O vacancy with added Se near the amorphous Al2O3/amorphous InGaZnO4 interface, 0.6 Å into the a-Al2O3 from interface 1 by HISS (remark: one site in one model; shallow levels aren't counted; the passivant doesn't stay bonded at the defect; includes a wider rearrangement of the stack; its depth differs with its charge) → stable defect charge at EF − EV = 0, with EV that of a-InGaZnO4 4 e, charge state of lowest formation energy at the conduction band minimum of amorphous InGaZnO4 0.00 e
CH2CHCCH(ads) on Ru(10-11) by rev-vdW-DF2 (remark: this method missed its lab check) → adsorption energy E_ads (negative = bound) -4.24 eV, formation energy (reference species: CH4(g), H2(g)) 2.66 eV
w-AlN, vacancy–vacancy complex (VN–VAl), in the q = -2 charge state by r²SCAN (remark: the vacancy's electrons may be shared out unevenly) → mean QTAIM charge q(Al) of 4 atoms 3.2 Å from the centre of the defect 2.39 e, mean QTAIM charge q(N) of 2 atoms 3.2 Å from the centre of the defect -2.41 e, mean QTAIM charge q(Al) of 2 atoms 3.6 Å from the centre of the defect 2.40 e, mean QTAIM charge q(N) of 2 atoms 3.6 Å from the centre of the defect -2.41 e, mean QTAIM charge q(Al) of 2 atoms 3.9 Å from the centre of the defect 2.40 e
hcp Ru(0001) / Mo-terminated A15 Mo3Si(001) junction, written bottom/top, 15:4 surface unit cells matched, mismatch strain up to 1.1%, each crystal twisted by 14° from the previous one (close-packed rows) by RPBE (remark: the same calculation in r2SCAN missed its lab check; an idealized interface) → work of adhesion of Mo3Si on Ru 4.34 J/m²
a-InGaZnO4 (cooling rate 3 K/ps), O atom (bonded to 2 In and 2 Zn; 2.73 Å from the defect) at interstitial H (charge -1; as H on metal; nearest metals Zn at 1.6 Å, Zn at 1.8 Å, Ga at 3.0 Å, Zn at 3.4 Å and Zn at 3.4 Å) by r²SCAN (remark: not checked against measurements; a learned potential made the glass; usually not the lowest form at this charge; includes a lasting rearrangement of the glass; without the cell's charged background, about 0.2 eV higher per unit of positive charge; with the core hole its sign may differ) → initial-state ΔBE(O 1s) vs. the O mean in the defect-free film -0.65 eV, O 1s binding energy shift in the initial-state approximation, relative to the same atom without the defect -0.18 eV
α-cristobalite SiO2(101) surface with 4.9 single silanol groups per nm², O atom (in Cl3H2HfO3Zr; bonded to H, Zr and Hf) of the adsorbed product of the step Zr-O-H* + HfCl4 → Zr-O-HfCl3* + HCl (earlier: ZrCl4 binds at O-H and loses Cl as HCl, then H2O replaces the grafted group's Cl with OH, releasing HCl (three times)), areal coverage of 0.61 per square nanometer by r2SCAN+rVV10 (remark: the product may have lower forms) → bonded O–H distance 0.96 Å, bonded O–Zr distance 2.11 Å, bonded O–Hf distance 2.17 Å, Δz above the uppermost heavy atom of the adsorbate-free surface 2.4 Å
c-Si, zinc–aluminum complex (ZnSi–AlSi), charge 0, spin 1/2, about Cs symmetry, nucleus: Si with 3 Si at 2.34 to 2.37 Å and 1 Al at 2.41 Å, 4.52 Å from the atom with the most spin, mean of 2 alike by HSE (remark: the cell is far too small for this state) → atomic spin population (Voronoi partitioning) 0.022 electrons, PAW-sphere s spin population of the atom 0.001 electrons, Np↑ − Np↓ in the atom's PAW sphere 0.011 electrons
V_Al on the Al-terminated (100) surface of CsCl-type RuAl, most stable termination, unreconstructed by r²SCAN (remark: not checked against measurements; uses lower magnetic states in which it wasn't relaxed) → effective formation energy at 300 °C relative to the stoichiometric bulk crystal 1.43 eV